First-principles data

* TbHoCl3 (C2/m): r2SCAN+rVV10 shifted to the HSE06 gap refractive index at long wavelengths 2.69, electronic permittivity 7.21, refractive index at 589 nm 2.75, birefringence at long wavelengths 0.205, birefringence at 589 nm 1.939, onset of direct absorption at 1 per μm 1.40 eV
* V2O3F3 (P1, no. 1): r2SCAN+U shifted to the HSE06 gap refractive index at long wavelengths 2.08, electronic permittivity 4.32, refractive index at 589 nm 2.22, birefringence at long wavelengths 0.236, birefringence at 589 nm 0.302, onset of direct absorption at 1 per μm 2.56 eV
* Al2AgTe3I (Cm, no. 8): r2SCAN+rVV10 shifted to the HSE06 gap refractive index at long wavelengths 2.52, electronic permittivity 6.33, refractive index at 589 nm 2.74, birefringence at long wavelengths 0.027, birefringence at 589 nm 0.047, onset of direct absorption at 1 per μm 2.46 eV
* CoBF5 (C2/c, no. 15): r2SCAN+U shifted to the HSE06 gap refractive index at long wavelengths 1.38, electronic permittivity 1.92, refractive index at 589 nm 1.39, birefringence at long wavelengths 0.036, birefringence at 589 nm 0.039, Abbe number 93
* CeGa3B4O12 (R32, no. 155): r2SCAN+U shifted to the HSE06 gap refractive index at long wavelengths 1.73, electronic permittivity 3.01, refractive index at 589 nm 1.75, birefringence at long wavelengths 0.056, birefringence at 589 nm 0.058, Abbe number 81
* K2Cs3P4 (C2/m, no. 12): r2SCAN+rVV10 shifted to the HSE06 gap refractive index at long wavelengths 2.75, electronic permittivity 7.56, refractive index at 589 nm 2.46, birefringence at long wavelengths 0.746, birefringence at 589 nm 0.458, onset of direct absorption at 1 per μm 0.89 eV
* Pb2TlBrF4 (P4/mmm, no. 123): r2SCAN shifted to the HSE06 gap refractive index at long wavelengths 1.97, electronic permittivity 3.87, refractive index at 589 nm 2.03, birefringence at long wavelengths 0.054, birefringence at 589 nm 0.063, Abbe number 21
* Cs3OCl (Pnma, no. 62): r2SCAN+rVV10 shifted to the HSE06 gap refractive index at long wavelengths 1.80, electronic permittivity 3.25, refractive index at 589 nm 1.86, birefringence at long wavelengths 0.028, birefringence at 589 nm 0.035, Abbe number 19
* W3RbCl9 (P-3, no. 147): r2SCAN+U shifted to the HSE06 gap refractive index at long wavelengths 2.19, electronic permittivity 4.81, refractive index at 589 nm 2.46, birefringence at long wavelengths 0.056, birefringence at 589 nm 0.317, onset of direct absorption at 1 per μm 1.55 eV
* PtTl2I4 (P4/mmm, no. 123): r2SCAN+rVV10 shifted to the HSE06 gap refractive index at long wavelengths 2.34, electronic permittivity 5.47, refractive index at 589 nm 2.49, birefringence at long wavelengths 0.218, birefringence at 589 nm 0.271, onset of direct absorption at 1 per μm 3.11 eV
* K2NaThF8 (Pmmm): r2SCAN shifted to the HSE06 gap refractive index at long wavelengths 1.46, electronic permittivity 2.12, refractive index at 589 nm 1.47, birefringence at long wavelengths 0.119, birefringence at 589 nm 0.138, Abbe number 47
* Fr2V3O8 (P4bm): r2SCAN+U shifted to the HSE06 gap refractive index at long wavelengths 1.88, electronic permittivity 3.54, refractive index at 589 nm 1.94, birefringence at long wavelengths 0.036, birefringence at 589 nm 0.006, Abbe number 17
* SrErInBr6 (P-31c): r2SCAN+rVV10 shifted to the HSE06 gap refractive index at long wavelengths 1.89, electronic permittivity 3.57, refractive index at 589 nm 1.95, birefringence at long wavelengths 0.020, birefringence at 589 nm 0.020, Abbe number 19
* WAlO4 (P21/c, no. 14): r2SCAN+U shifted to the HSE06 gap refractive index at long wavelengths 2.33, electronic permittivity 5.42, refractive index at 589 nm 2.42, birefringence at long wavelengths 0.144, birefringence at 589 nm 0.329, onset of direct absorption at 1 per μm 1.06 eV
* GaInLi2O4 (P2/m, no. 10): r2SCAN shifted to the HSE06 gap refractive index at long wavelengths 1.87, electronic permittivity 3.50, refractive index at 589 nm 1.90, birefringence at long wavelengths 0.068, birefringence at 589 nm 0.072, Abbe number 42
* PdLiRbF6 (P312, no. 149): r2SCAN shifted to the HSE06 gap refractive index at long wavelengths 1.56, electronic permittivity 2.43, refractive index at 589 nm 1.58, birefringence at long wavelengths 0.020, birefringence at 589 nm 0.023, Abbe number 32
* Ca3BiTe (Cmce): r2SCAN+rVV10 shifted to the HSE06 gap refractive index at long wavelengths 3.21, electronic permittivity 10.3, refractive index at 589 nm 3.34, birefringence at long wavelengths 0.060, birefringence at 589 nm 0.524, onset of direct absorption at 1 per μm 0.92 eV
* Rb3Cs2AtO6 (C2/m, no. 12): r2SCAN shifted to the HSE06 gap refractive index at long wavelengths 1.80, electronic permittivity 3.25, refractive index at 589 nm 1.86, birefringence at long wavelengths 0.029, birefringence at 589 nm 0.040, onset of direct absorption at 1 per μm 3.03 eV
* CuFrCl4 (C2/c, no. 15): r2SCAN+rVV10 shifted to the HSE06 gap refractive index at long wavelengths 2.12, electronic permittivity 4.51, refractive index at 589 nm 3.17, birefringence at long wavelengths 0.453, birefringence at 589 nm 2.120, onset of direct absorption at 1 per μm 1.84 eV
* NaBaLaCl6 (P-31c): r2SCAN+rVV10 shifted to the HSE06 gap refractive index at long wavelengths 1.64, electronic permittivity 2.68, refractive index at 589 nm 1.66, birefringence at long wavelengths 0.013, birefringence at 589 nm 0.014, Abbe number 46
* TcLiNaO4 (Cmcm, no. 63): r2SCAN shifted to the HSE06 gap refractive index at long wavelengths 1.91, electronic permittivity 3.64, refractive index at 589 nm 1.96, birefringence at long wavelengths 0.132, birefringence at 589 nm 0.134, onset of direct absorption at 1 per μm 2.57 eV
* Cs4B9Se9 (P-1, no. 2): r2SCAN+rVV10 shifted to the HSE06 gap refractive index at long wavelengths 2.06, electronic permittivity 4.24, refractive index at 589 nm 2.14, birefringence at long wavelengths 0.015, birefringence at 589 nm 0.016, Abbe number 17
* ZrInCuS3 (P21/m, no. 11): r2SCAN shifted to the HSE06 gap refractive index at long wavelengths 2.96, electronic permittivity 8.78, refractive index at 589 nm 3.41, birefringence at long wavelengths 0.155, birefringence at 589 nm 0.393, onset of direct absorption at 1 per μm 1.65 eV
* PdFeTeO6 (P42nm, no. 102): r2SCAN+U shifted to the HSE06 gap refractive index at long wavelengths 2.84, electronic permittivity 8.04, birefringence at long wavelengths 0.136, birefringence at 589 nm 1.428, onset of direct absorption at 1 per μm 1.41 eV, computed onset above band gap 0.09 eV